Computed values

Formula	Space group	System	Functional	Result
monoclinic TiC₂O₆	No. 14	-	r²SCANh	magnetization M 0.0 μB per atom
tetragonal CdBeGe₂As₄	No. 121	start: HSE06	G₀W₀@HSE06	minimum direct G0W0 band gap (HSE06 starting point) 0.48 eV; difference between the lowest direct and fundamental band gaps (E_dir − E_g) from G₀W₀ on top of HSE06 0.11 eV